Compound  Space group  System  Theory  Result
Sc2S3  Fddd  (001) surface, 10.9 Å film  GGA-PBEsol  IP 5.54 eV
rhombohedral Cu3Sr2BaAs3  R32, no. 155  -  GGA-PBEsol  ΔHf -0.78 eV/atom